Calculated properties

GeN8Sn3Zn4 (space group P1, no. 1) by HSE06 => theoretical smallest direct gap 1.775 eV
AlIn4P5 (space group I-4m2, no. 119) by GFN1-xTB (tight binding) => elastic constant C44 34.31 GPa, Poisson's ratio (Hill average) 0.330, Vickers hardness (empirical estimate) 4.013 GPa, longitudinal speed of sound in a polycrystal 4.996 km/s, transverse speed of sound in a polycrystal 2.517 km/s, elastic Debye temperature 285.9 K
IrNiCuAl3 (space group P4mm) by r2SCAN => lattice constant a 2.944 Å, lattice constant c 8.784 Å, density 8.622 g/cm³, mean distance to the nearest neighbour 2.529 Å
MgBeSe2 (space group P-4m2) by r2SCAN => shear modulus (Hill average) 28.88 GPa, Young's modulus (Hill average) 75.19 GPa, highest zone-centre vibration of the computed cell 507.6 cm⁻¹, Poisson's ratio (Hill average) 0.302, longitudinal speed of sound in a polycrystal 5.243 km/s, transverse speed of sound in a polycrystal 2.793 km/s
AlAs2Ga3Sb2 (space group P3m1, no. 156), -3% biaxial strain in the (11-20) plane, other dimensions held by PBEsol => energy relative to the unstrained cell 21.92 meV/atom, mean in-plane stress, positive in tension -4.896 GPa
CdHg4Se3Te2 (space group Imm2, no. 44), +1.6% biaxial strain in the (001) plane, other dimensions held by Stillinger-Weber (force field) => lowest optical phonon at the zone centre (negative if imaginary) 33.87 cm⁻¹
CoNiW2As4 (space group P-3m1) by rMS-RPBEl => density of states within about 0.2 eV of the Fermi level 0.342 states/eV per atom
AgCu2Mg3 (space group P4/mmm, no. 123) by SOGGA11 => density of states within about 0.2 eV of the Fermi level 0.323 states/eV per atom
LiBeAs (space group P4/nmm), +1.5% biaxial strain in the (100) plane by GW (G0W0@PBE) => theoretical smallest direct gap 1.870 eV
beta-Al2O5Ti (space group Cmcm, no. 63), +1.5% biaxial strain in the (100) plane by PET-MAD-S 1.6 (machine-learned potential) => volume 10.3 Å³ per atom
IrRuSe6Sr (space group P312, no. 149) by PBEsol => formation energy -0.48 eV per atom
As4B3In4Sb3 (space group R3m, no. 160) by PBEsol (remark: without LO-TO splitting) => highest zone-center phonon frequency 613 cm⁻¹
α-MgH2 (space group P42/mnm) by r2SCAN (remark: doubtful) => mean linear thermal expansion coefficient at 300 K 4.970 10⁻⁶/K, thermal expansion coefficient across the c axis at 300 K 3.771 10⁻⁶/K, thermal expansion coefficient along the c axis at 300 K 7.367 10⁻⁶/K, mean Grüneisen parameter at 300 K 0.415
InPd2Y (space group P63/mmc, no. 194), at 9 GPa by LDA => density of states within about 0.2 eV of the Fermi level 0.558 states/eV per atom
ORb2Se2Zn2 (space group C2/m, no. 12), +2% uniaxial strain along [100] by TASK => theoretical smallest direct gap 3.748 eV
AlGeK (space group P-6m2, no. 187) by PBEsol => formation energy -0.13 eV per atom
InSbS3 (space group C2/m), +1% biaxial strain in the (100) plane by HSE06+D3(BJ) => theoretical smallest direct gap 1.811 eV, energy relative to the unstrained cell 1.715 meV/atom, mean in-plane stress, positive in tension 1.171 GPa
NiPdSn (space group I4/mmm, no. 139) by LDA => formation energy -0.31 eV per atom
CaMg5P4 (space group P-3m1), +2.4% biaxial strain in the (0001) plane, other dimensions held by HSE06 => theoretical band gap 1.81 eV
lonsdaleite (C) (space group P63/mmc) by HSEsol => theoretical smallest direct gap 6.281 eV [experiment: C (diamond, Fd-3m): smallest direct gap = 7.02 eV (single crystal, 295 K, reflectance)]
LaO9Sc5 (space group Cm, no. 8), -0.8% uniaxial strain along [010] by HSE06 => theoretical smallest direct gap 4.943 eV
Rb2TiBr4I2 (space group C2/m) by HSE06 (remark: doubtful) => hole mass (harmonic mean over directions) 1.954 m_e
Al4CoPt2 (space group R-3m, no. 166) by vdW-DF3-opt1 => density of states within about 0.2 eV of the Fermi level 0.199 states/eV per atom
AsGa3InSb3 (space group P3m1, no. 156) by LDA => theoretical band gap 0.00 eV